DFT results

Ni2Cu2Sn in I4mm
functional: MACE-MPA-0 (machine-learned potential)
volume: 13.4 Å³/atom

tetragonal SrYSi in I4/mmm, lattice fixed to that of SrYGa
functional: r2SCAN
nearest-neighbor distance averaged over all atoms: 3.073 Å
mean bond length between the Si site and its 10 nearest neighbours: 3.369 Å

monoclinic Lu2AlGaN4 in C2/m
functional: LDA (VWN)
calculated bandgap: 0.91 eV

hexagonal KAgTe in P-6m2
functional: PET-MAD-S 1.6 (machine-learned potential)
bulk modulus: 27 GPa